DFT results

With r2SCAN, we obtain for Zn substituting for Al (site 3 of 3) in ZrAl3 (C2/m) (1 in 24) (remark: doubtful: it includes the strain energy of another functional's geometry) a substitution energy of 0.2 eV. Calculations on the (100) TiCoNiSi₂ surface (I4̄m2, #119) (film thickness 5.4 Å) with LDA (remark: doubtful: it includes the strain energy of another functional's geometry) yield a surface energy of 2.8 J/m2. Calculations on L10 AuCu with PBE yield a density of states within about 0.2 eV of the Fermi level of 0.296 states/eV per atom and a mean Fermi velocity of 9.385 10⁵ m/s. Calculations on Ta3HfNbC5 (Cm) with PW91 (remark: doubtful: it includes the strain energy of another functional's geometry) yield an energy of formation of -0.2 eV/atom. With PBEsol, we obtain for the (100) SrCuNiAs₂ surface (I4̄m2, #119) (film thickness 4.1 Å) a mean distance to the nearest neighbour of 2.456 Å, a distance between the film's outermost nuclei of 3.054 Å and a shortest distance between two atoms of 2.320 Å. Calculations on a two-dimensional crystal of ordered Ga₀.₅Al₀.₅Te with PBE yield a mean in-plane Young's modulus of the sheet of 54.72 N/m. With r2SCAN+D3(BJ), we obtain for a two-dimensional crystal of 1T-hafnium disulfide (P3̄m1, #164) (1-layer-thick film) an ionization energy of 6.7 eV. With PBE, we obtain for the (001) TiGeSi surface (C2/c, #15) (film thickness 8.6 Å) a density of states within about 0.2 eV of the Fermi level of 0.855 states/eV per atom.